According to r²SCAN+rVV10, a substitutional lanthanum impurity at the strontium site (La(Sr)) in NaSrRhF₆ in P312 (16.7% La) has a net spin moment of the cell of 1 μB and a largest spin moment on one atom of 0.130 μB.